amorphous In-Ga-Zn-O (In:Ga:Zn = 5:1:6), O atom (bonded to 1 In and 3 Zn; 3.18 Å from the defect) at an O vacancy holding one H (charge +1; as H on metal; the missing O was bonded to 3 In and 1 Zn; nearest metals Zn at 2.0 Å, In at 2.3 Å, In at 2.4 Å, In at 2.8 Å and In at 2.8 Å) | r2SCAN meta-GGA (remark: such values missed their lab check; a learned potential made the glass) | NQCC C_Q for ¹⁷O -2.82 MHz | η (EFG) 0.27
α-quartz SiO2(0001) with a geminal silanol density of 9.7 nm⁻², surface O atom (bonded to H and Si, and to Si of the adsorbate; donating an H bond to O; 0.1 Å below the adsorbate-free surface's top heavy atom) beside intact adsorbed SiF2, coverage 0.70 per nm² | r2SCAN on r2SCAN+rVV10 geometries | ground-state partial charge on O from Bader analysis -1.56 e | Bader charge on O in the core-hole state, including the charge of the hole -0.94 e
Al2 Cu1 [I4/mcm], C16 structure, in shear on (110) along [001], other stresses relaxed | r2SCAN meta-GGA (remark: past the first instability in r2SCAN) | minimum eigenvalue of the acoustic tensor at 24.5% shear strain 6.6 GPa
Zn_4 on Si(100)-(2×1) fully terminated by H at one H per dimer atom, lowest form found, unreacted with the surface | r2SCAN+rVV10 (remark: this method missed its lab check) | E_b/n relative to isolated adatoms (positive = attractive) 0.20 eV | ΔE for detaching one adatom to infinite separation on the surface 0.23 eV | energy per atom relative to the bulk metal 1.21 eV | average binding energy per atom of the supported cluster, free-atom reference (positive = bound) 0.47 eV | ΔE of fission into supported clusters of size 2 and 2 0.35 eV
unmodified (-111) face of monoclinic-phase HfO2, etch step *HfF + HF(g) → *HfF-F + H (on 1 O), where F is shared with Hf (HF splitting its H-F bond; once the site has reacted with 1 HF), 1.31 nm² cell | ωB97M-V//r2SCAN+rVV10 (remark: not checked against measurements; a higher saddle may lie on the way; the saddle covers only a later part of the step) | E_a from the initial state of the path 0.05 eV | E_TS − E_separated reactants -1.40 eV
N2H4 adsorbed on Ru(10-15) precovered with 1.8 (EtCp) per nm², 1.69 nm² cell | rev-vdW-DF2 | nearest surface Ru distance from adsorbate N 2.23 Å | longest N-H bond length in the adsorbate 1.04 Å | length of the N–N bond in the adsorbed state 1.46 Å
clean hexagonal La2O3(0001), band of the antisymmetric Mo-O stretch of O bonded to La and Mo (2 modes per cell) at the reacting site after the step MoO2Cl2 → MoO2Cl* + Cl*, 1.2 nm² cell | DFT (PBEsol) (remark: such values missed their lab check in r2SCAN+rVV10; the product may have lower forms) | intensity-weighted average harmonic wavenumber 817 cm^-1
amorphous Ga-Zn-O with Ga:Zn = 1:2, O atom (bonded to 2 Ga and 1 Zn at 1.85 to 1.95 Å), defect-free, quenched sample 7 | LAK on r2SCAN geometries (remark: such values missed their lab check; a learned potential made the glass) | NQCC C_Q for ¹⁷O 5.56 MHz
Ge, (Sb_Ge + V_Ge) complex, at the measured lattice, charge 0, spin 1/2, about Cs symmetry, nucleus: Ge with 4 Ge at 2.45 to 2.49 Å, 5.98 Å from the atom with the most spin, mean of 2 alike | DD-PBE0 on HSE06 geometries | N↑ − N↓ in the atom's Voronoi cell 0.021 electrons
reactant complex of the gas-phase abstraction Rh(MeCp)(chd) + Cl → Rh(cyclo[CH2CHCHCHCHCH])(MeCp) + HCl, doublet; chd: 1,3-cyclohexadiene | ωB97X-D3(BJ) | C-H bond length (bond that breaks during the reaction) 1.10 Å | Mayer bond order of the reaction's scissile C–H bond 0.91 | r(Cl–H) for the bond made in the reaction 2.57 Å | MBO of the Cl–H bond that forms in the reaction 0.03
In0.5Ga0.5As(110) slab, initially bare, with Cl surface coverage of 1.4 atoms per square nanometre, 1.46 nm² cell | RPBE//r2SCAN+rVV10 (remark: a rebuilt layer, which a real surface needn't reach; r2SCAN+rVV10 missed its lab check on level shifts; the alloy is an ordered stand-in) | ΔE_vac vs. the unmodified surface (referenced to the potential deep in the slab) 0.30 eV
transition state of the gas-phase reaction Ru(C2H5)Cp(CO)2 + Si(OH)3(Si(OH)3) → Ru(Si(OH)3)Cp(CO)2 + Si(OH)3(CH2CH3), singlet path; second reactant: a molecular model of an oxygen vacancy, which is an Si-Si bond; surface modeled: silica | ωB97X-D3(BJ) | r_Si–C (forming bond) 1.91 Å | forming-bond Si-C Mayer BO 0.95
monoclinic ZrO2 [P21/c], (Nb_Zr + Si_Zr) complex, charge -1, spin 1, about C1 symmetry, nucleus: O with 3 Zr at 2.13 to 2.25 Å and 1 Nb at 2.21 Å, 2.21 Å from the atom with the most spin | r2SCAN on HSE06 geometries (remark: in a test radical the isotropic part was over 25% off the all-electron value) | ¹⁷O hyperfine coupling (A_xx + A_yy + A_zz)/3 -0.82 MHz | ¹⁷O anisotropic HFCC A_aniso (A∥ = A_iso + 2A_aniso) 1.36 MHz
the reaction WH2Cp2* + O* → WH2(Cp)* + cyclo[CH(O)CHCHCHCH]* on W(110) | RPBE//rev-vdW-DF2 (remark: this method puts whole depositions too far uphill; an adsorbate's ring lies on the surface, and has nearly left its metal) | energy of reaction with all species adsorbed separately 0.89 eV
IrSi [Pnma], F trapped at a vacancy of Si, F next to 4 Ir, including the vacancy's formation, F taken from HF with release of H2, removed Si referred to the pure element | r2SCAN+rVV10 on rescaled r2SCAN geometries (remark: not checked against measurements) | E_sol (no ZPE) 4.63 eV | impurity solution energy after r2SCAN zero-point correction 4.55 eV
B2 Zr1 [P6/mmm], V_B–F complex, F next to 3 Zr and 4 B, including the vacancy's formation, F taken from F2 gas, removed B referred to the pure element | PBEsol on rescaled r2SCAN geometries (remark: not checked against measurements) | E_sol (no ZPE) 2.88 eV | impurity solution energy after r2SCAN zero-point correction 2.93 eV